According to r²SCAN+rVV10, a bilayer of BiTeCl (Te-Bi-Cl from the bottom) sliding from AbC AcB to AbC BaC stacking (registry given bottom first, anions in caps) (remark: not checked against measurements) has a sliding barrier (out of AbC AcB stacking) of 16.49 meV per unit cell and a peak interlayer shear stress (out of AbC BaC stacking) of 327 MPa.
According to r²SCAN+rVV10, a bilayer of α-In2Se3-type In2Te3 (fourfold side up) on α-In2Se3-type In2Te3 (fourfold side down) sliding from AbBcA BcAaB to AbBcA CaBbC stacking (sites lettered from the bottom, anions in capitals) (remark: not checked against measurements; a layer's own planes slip at some shifts, so it may keep its form only by symmetry; a change to the β form may be easier than sliding) has a sliding barrier (out of AbBcA BcAaB stacking) of 35.47 meV per unit cell, a sliding barrier per area (out of AbBcA BcAaB stacking) of 2.190 meV/Å² and a sliding barrier (out of AbBcA CaBbC stacking) of 19.19 meV per unit cell.
According to optB86b-vdW, MoSSe bilayer undergoing AbA BcB → AbA CaC interlayer sliding, layers Se-Mo-S (lower) and S-Mo-Se (upper) counted from the bottom (at 1 GPa vertical pressure, sites listed from the bottom up, capitals for anions) (remark: not checked against measurements; sensitive to the choice of valence shells) has a sliding barrier of 23.21 meV per unit cell, a sliding barrier per area of 2.577 meV/Å² and a peak interlayer shear stress of 698 MPa.